At the r2SCAN level, NbNi₁₅Al₄ (space group P4/mmm, #123) shows a Nb 4d partial density of states at the Fermi level per eV per Nb atom of 0.19, a Ni 3d partial density of states at the Fermi level per eV per Ni atom of 0.51 and an Al 3p partial density of states at the Fermi level per eV per Al atom of 0.12. According to r2SCAN, Sc3MnC3 (space group Cmcm) has a mean combined spin moment of each Mn atom and the polarization it induces of 1.17 Bohr magnetons. According to r²SCAN+rVV10, Sr2Au5Sb3 (space group Ibam) has a Sr 4d partial density of states at the Fermi level per eV per Sr atom of 0.31, an Au 5d partial density of states at the Fermi level per eV per Au atom of 0.091, a Sb 5s partial density of states at the Fermi level per eV per Sb atom of 0.039 and a Sb 5p partial density of states at the Fermi level per eV per Sb atom of 0.39. According to r2SCAN, ordered Sc₃In₀.₇₅Ga₀.₂₅ (space group P4/mmm, #123) has an electric field gradient Vzz at Ga of -0.64 ×10²¹ V/m², an EFG asymmetry parameter η at the Ga site of 0.00, a magnitude of the Ga quadrupole coupling constant of 2.67 MHz and a position of the highest-frequency peak in the gallium NQR spectrum of 1.33 MHz. According to r2SCAN, ilmenite-type zinc metatitanate has a ⟨V_Bader⟩(Zn) of 8.8 Å3, a ⟨V_Bader⟩(Ti) of 6.9 Å3 and a ⟨V_Bader⟩(O) of 11.9 Å3. According to r2SCAN, Ni2IrPt3 (space group Cmmm) has a bare plasma frequency ωpl of 4.85 eV, a √⟨v_F²⟩ of 3.38 ×10⁵ m/s, a ρλ of 7.93 ×10⁻¹⁶ Ω m², a smallest principal plasma frequency of 4.73 eV, a Drude plasma energy (maximum over directions) of 4.96 eV and a resistivity scaling figure of merit ρλ for the best axis of 7.83 ×10⁻¹⁶ Ω m². At the r²SCAN+rVV10 level, CeAgCl₆ (space group C2/m, #12) shows a formation energy relative to the convex hull of 85 meV per atom, a cohesion energy of 3.49 eV/atom and a ρ of 3.37 g cm⁻³. According to r2SCAN, MgZrAuZn (space group F4̄3m, #216) has an Im ε_inter at ħω = 3 eV of 9.6 and an Im ε_inter at ħω = 5 eV of 8.0. According to HSE06, GeIrSe (space group P2₁, #4) has a calculated minimum vertical gap between the valence and conduction bands of 1.52 eV, a calculated Eg (with SOC) of 1.26 eV and a calculated direct band gap with SOC of 1.26 eV. At the HSE06 level, KBaGdWO₆ (space group F4̄3m, #216) shows a calculated minimum vertical gap between the valence and conduction bands of 3.91 eV and a calculated Eg (with SOC) of 3.85 eV. At the r²SCAN+U level, Co3Cr3Sb2O16 (space group P1) shows a hole effective mass at 3° from [110] of 2.2 m_0, a hole effective mass at 7° from [11̄0] of 10 m_0 and a hole mass 6° off the ab-plane normal of 47 m_0. At the r2SCAN level, SrNi2Ir3 (space group P6/mmm) shows a ratio of absorption cross-section to particle volume for a small sphere suspended in water at wavelengths of 400 to 700 nm of 10 μm²/μm³ and a ratio of absorption cross-section to particle volume for a small sphere suspended in water at wavelengths of 700 to 1350 nm of 3.3 μm²/μm³. At the r2SCAN level, LaZn₃ (space group R3̄m, #166) shows a worst-axis resistivity scaling figure of merit ρ0 × λ of 15.7 ×10⁻¹⁶ Ω m². At the r2SCAN level, RaHf(BO₃)₂ (space group R3̄c, #167) shows a heat of formation of -3.19 eV/atom. At the r²SCAN+U level, AgNiCrF6 (space group P-31c) shows a heat of formation of -2.37 eV/atom. According to r2SCAN, Y₆TeO₁₂ (space group R3̄, #148) has an Y 4d orbital occupancy per atom of 1.2, an occupied Y 4d band centre relative to the VBM of -2.16 eV, a Te 5s orbital occupancy per atom of 0.7, an occupied Te 5s band centre relative to the VBM of -9.11 eV, a Te 5p orbital occupancy per atom of 1.3 and an occupied Te 5p band centre relative to the VBM of -5.14 eV. At the r²SCAN+rVV10 level, GdScSb (space group P4/nmm, #129) shows a relative change in magnetic moment per unit volumetric strain, (dM/M)/(dV/V) of 0.12 and a K of 72.4 GPa. At the r2SCAN level, Y₆Cu₅Al (space group Cmmm, #65) shows an average partial charge on yttrium by Bader partitioning of 1.49 e, an average partial charge on copper by Bader partitioning of -1.51 e and an average partial charge on aluminum by Bader partitioning of -1.39 e. According to r2SCAN, BaMg11Al (space group C2/m) has an average partial charge on barium by Bader partitioning of 1.01 e and an average partial charge on aluminum by Bader partitioning of -4.32 e. At the r2SCAN level, Y2Fe2Rh2IrB4 (space group Fmmm) shows a worst-axis resistivity scaling figure of merit ρ0 × λ of 25.8 ×10⁻¹⁶ Ω m². At the r2SCAN level, Sc4C2Bi (space group R-3m) shows a mean energy of the filled bismuth 6p states measured from the Fermi level of -3.29 eV. At the r2SCAN level, RhCu₅Zn₂ (space group Pbam, #55) shows a worst-axis resistivity scaling figure of merit ρ0 × λ of 19.4 ×10⁻¹⁶ Ω m². At the r2SCAN level, SrCu3Ge2 (space group C2/m) shows an Im ε_inter at ħω = 3 eV of 10 and an Im ε_inter at ħω = 5 eV of 7.0. According to r2SCAN, SrIr2Zn2B (space group P4/mmm) has a worst-axis resistivity scaling figure of merit ρ0 × λ of 21.7 ×10⁻¹⁶ Ω m². At the r²SCAN + spin-orbit coupling level, Sr₂PtO₄ (space group I4₁/acd, #142) shows a spin splitting ΔEVB of 0.00 meV, a valence-band spin-splitting constant of 0.00 eV Å, a magnitude of the conduction-band spin splitting of 0.00 meV and a conduction band spin splitting parameter αc of 0.00 eV Å. At the HSE06 level, Ba₄LaRu₃O₁₂ (space group C2/m, #12) shows a calculated minimum vertical gap between the valence and conduction bands of 1.65 eV. At the HSE06 level, antiperovskite Mg₃AsN shows a calculated minimum vertical gap between the valence and conduction bands of 2.31 eV and a calculated Eg (with SOC) of 2.24 eV. At the r2SCAN level, La₆In₅Al (space group Immm, #71) shows a spectral position of the reflectivity minimum of 630 nm and a reflectivity at the dip wavelength of 56 %. According to r2SCAN, Cu4AgBi (space group F-43m) has a ratio of absorption cross-section to particle volume for a small sphere suspended in water at wavelengths of 400 to 700 nm of 16 μm²/μm³ and a ratio of absorption cross-section to particle volume for a small sphere suspended in water at wavelengths of 700 to 1350 nm of 2.9 μm²/μm³. At the HSE06 level, CsKPoO3 (space group P-3m1) shows a calculated minimum vertical gap between the valence and conduction bands of 4.59 eV, a calculated Eg (with SOC) of 4.34 eV and a calculated direct band gap with SOC of 4.45 eV. According to r²SCAN+rVV10, K₂LaInI₆ (space group R3, #146) has a nearest-neighbour La–I distance of 3.16 Å, a nearest-neighbour In–I distance of 3.36 Å and a nearest-neighbour K–I distance of 3.45 Å. At the r2SCAN level, LaIrGe (space group Pnma, #62) shows a mean imaginary dielectric constant ε₂ due to interband transitions at wavelengths of 800 to 2500 nm of 43.